First-principles data

Task: estimate the DFT-r2SCAN result for C3H7ClN8 (space group P-1).
Answer: r²SCAN bandgap excluding SOC 4.35 eV

Task: estimate the DFT-r2SCAN result for AgLiBr$_2$ (space group P-4m2).
Answer: r²SCAN bandgap excluding SOC 2.84 eV

Q: What does DFT-r2SCAN give for Na3Ag3As2 (space group R-3m)?
A: The r²SCAN bandgap excluding SOC is 0.56 eV.

Q: What does DFT-r2SCAN give for PaScBa$_2$S$_6$ (space group P2$_1$/c)?
A: The r²SCAN bandgap excluding SOC is 2.09 eV.

Q: What does DFT-r2SCAN give for AcCO (space group C2/m)?
A: The r²SCAN bandgap excluding SOC is 3.65 eV.

Q: What does DFT-r2SCAN give for GaCdBaF$_7$ (space group C2/c)?
A: The r²SCAN bandgap excluding SOC is 5.46 eV.

Q: What does DFT-r2SCAN give for BaScS2F (space group P4/mmm)?
A: The r²SCAN bandgap excluding SOC is 1.63 eV.

Q: What does DFT-r2SCAN give for monoclinic yttrium oxytungstate?
A: The r²SCAN bandgap excluding SOC is 3.76 eV.

Task: estimate the DFT-r2SCAN result for TaHPo$_2$ (space group R3m).
Answer: r²SCAN bandgap excluding SOC 1.11 eV

Q: What does DFT-r2SCAN give for CH$_7$F$_5$N$_6$O$_2$S (space group P-1)?
A: The r²SCAN bandgap excluding SOC is 3.94 eV.

Q: What does DFT-r2SCAN give for Ga$_2$HgO$_4$ (space group Fd-3m)?
A: The r²SCAN bandgap excluding SOC is 1.16 eV.

Q: What does DFT-r2SCAN give for SnSrF$_6$ (space group P312)?
A: The r²SCAN bandgap excluding SOC is 6.60 eV.

Q: What does DFT-r2SCAN give for PbSn(PO4)2 (space group P21/c)?
A: The r²SCAN bandgap excluding SOC is 4.72 eV.

Task: estimate the DFT-r2SCAN result for Be$_4$LiP$_3$ (space group R-3m).
Answer: r²SCAN bandgap excluding SOC 1.10 eV

Task: estimate the DFT-r2SCAN result for PbSbSe₂F (space group P4/nmm, tetragonal).
Answer: r²SCAN bandgap excluding SOC 0.27 eV

Task: estimate the DFT-r2SCAN result for C$_2$H$_7$BF$_4$N$_4$O (space group P2$_1$/c).
Answer: r²SCAN bandgap excluding SOC 5.53 eV